Computed values

[r2SCAN+rVV10] initially clean β-Si3N4(10-10) surface after adsorption of 2.3 HF molecules per nm², periodic surface cell, 1.32 nm² in area (remark: a rebuilt layer, which a real surface needn't reach): highest occupied level of the slab's upper half (relative to vacuum) = -5.77 eV, lowest unoccupied level of the slab's upper half (relative to vacuum) = -2.74 eV